First-principles data

Compound & Space group & Case & Functional & Remark & Surface energy [J/m²] & lab value \\
\hline
magnesium metagermanate & No. 12 & (100) surface, 6.2 Å film & PBEsol & - & 0.3 & - \\
NiCu3 & No. 47 & (110) surface, 6.2 Å film & EAM (force field) & - & 2.2 & - \\
tetragonal zirconium dioxide & - & (100) surface, 5.4 Å film & PBE & - & 1.6 & ZrO2 (tetragonal, P42/nmc): mean surface energy = 0.9 J/m² (nanostructure, surface enthalpy, nanocrystalline samples, area from XRD crystallite size, oxide melt solution calorimetry) \\
Mg4ZnO5 & No. 71 & (010) surface, 6.3 Å film & rigid-ion Morse (force field) & - & 1.1 & - \\
L11 CuNi & R-3m & (11-20) surface, 5.0 Å film & EAM (force field) & - & 2.8 & - \\
Ga2AlSb3 & No. 44 & (100) surface, 6.6 Å film & CHGNet 0.3.0 (machine-learned potential) & - & 0.3 & - \\
NbPS & Immm & (001) surface, 17.9 Å film & PBEsol & - & 1.4 & - \\
Fe3Si & Fm-3m & (110) surface, 3.9 Å film & WC & doubtful: it includes the strain energy of another functional's geometry & 2.7 & - \\
columbite titanium dioxide & - & (001) surface, 9.8 Å film & MACE-MPA-0 (machine-learned potential) & - & 0.8 & TiO2 (rutile, P42/mnm): mean surface energy = 2.2 J/m² (anhydrous surface) \\
TiPdSi2 & No. 26 & (010) surface, 9.6 Å film & PBE & - & 1.3 & - \\
CoRu & No. 63 & (001) surface, 5.9 Å film & PBEsol & - & 3.0 & - \\
RuNiGeSi & No. 31 & (010) surface, 5.5 Å film & r2SCAN & - & 2.4 & - \\
beta1-Cu3Al & No. 225 & (110) surface, 4.1 Å film & PET-MAD-S 1.6 (machine-learned potential) & - & 1.6 & - \\
tetrataenite (NiFe) & - & (110) surface, 8.7 Å film & MACE-MPA-0 (machine-learned potential) & - & 2.6 & - \\
hafnium carbide & No. 186 & (11-20) surface, 3.8 Å film & MACE-MPA-0+D3(BJ) (machine-learned potential) & - & 2.2 & HfC (phase not stated): mean surface energy = 2.13 J/m² (1723 K, multiphase equilibrium) \\
copper gallium oxide & No. 33 & (100) surface, 10.7 Å film & BLYP & doubtful: it includes the strain energy of another functional's geometry & 0.7 & - \\
hcp iron & No. 194 & (11-20) surface, 7.3 Å film & LDA (VWN) & doubtful: it includes the strain energy of another functional's geometry & 4.5 & Fe (phase not stated): mean surface energy = 1.95 J/m² (crystal-vapor) \\
Si3C & R3m & (11-20) surface, 3.4 Å film & PBE & - & 0.7 & - \\
LaNi2SnSi & I4mm & (100) surface, 8.5 Å film & MACE-MPA-0 (machine-learned potential) & - & 1.1 & - \\
β-cobalt & - & (111) surface, 18.0 Å film & WC & doubtful: it includes the strain energy of another functional's geometry & 2.4 & Co (Fm-3m): mean surface energy = 1.95 J/m² (solid-vapour, near melting point) \\
MnP-type platinum silicide & - & (100) surface, 5.6 Å film & PBEsol & - & 1.8 & - \\
Li2Mg & No. 63 & (100) surface, 9.8 Å film & r²SCAN+D3(BJ) & - & 0.7 & - \\
Ba2TiMnSb4 & No. 119 & (100) surface, 4.4 Å film & PBE & - & 0.6 & - \\
titanium monosilicide & No. 65 & (100) surface, 5.4 Å film & PBEsol & - & 1.8 & - \\